crystal & symmetry & case & functional & remark & result \\
\hline
LaCu$_{4}$In & F$\bar{4}$3m, #216 & Ba on the La site, 1 in every 4 substituted & rVV10 & doubtful: it includes the strain energy of another functional's geometry & substitution energy E$_{sub}$ 1.34 eV \\
TiSi2C3 & P3m1 & (11-20) surface, 4.7 Å film & vdW-DF3-opt1 & - & work function Φ 4.66 eV \\
Sr2Au4AgSn3 & P-4m2 & - & OFR2 & - & density of states within about 0.4 eV of the Fermi energy 0.387 states/eV per atom \\
ruthenium dioxide & P4$_{2}$/mnm, #136 & Ca on the Ru site, 1 in every 8 substituted & DFT-PBEsol & - & cell parameter a 4.566 Å; c-axis lattice parameter 3.083 Å; ⟨d⟩ from the doped site to its 6 NNs 2.204 Å; change in cell volume per atom 4.237 % \\
Mg$_{2}$Y$_{3}$Au$_{2}$AgIn & Amm2, #38 & - & DFT-PBEsol & - & mean atomic volume 22.2 Å^3/atom \\
NbGa & I41/amd & (001) surface, 19.7 Å film & r²SCAN+D3(BJ)-ATM & - & work function Φ 4.01 eV \\
CsNa$_{2}$As & Pmmn, #59 & neutral As vacancy, 32 atoms per supercell & HISS & - & total magnetization of the cell 1 Bohr magnetons; largest atomic spin magnetic moment 0.049 Bohr magnetons \\
HfZrCN & I$\bar{4}$m2, #119 & - & MS1 & doubtful: it includes the strain energy of another functional's geometry & enthalpy of formation -1.41 eV atom⁻¹ \\
CaGdLi$_{2}$Pb$_{2}$ & C2/m, #12 & - & HSE12s & - & density of states within about 0.4 eV of the Fermi energy 0.337 states/eV per atom; DOS spin polarization near E$_{F}$ -6.61 %; largest atomic spin magnetic moment 7.174 Bohr magnetons \\
Ba2Pt6GaGe & R-3m & neutral Pt interstitial, 30-atom cell, from the pure elements & PET-OMAD-S (machine-learned potential) & - & formation energy 0.90 eV \\
K$_{2}$ThSnSe$_{4}$ & P2/m, #10 & neutral Th vacancy, relative to the pure elements, supercell of 32 atoms & SevenNet-0 (machine-learned potential) & - & formation energy 5.37 eV \\
HfRh$_{2}$Al$_{5}$ & I4/mmm, #139 & neutral Rh vacancy, 40 atoms per supercell & DFT-r2SCAN & - & mean radial displacement of the defect's first coordination shell (positive outward) -0.034 Å; largest displacement magnitude among host-lattice atoms 0.126 Å \\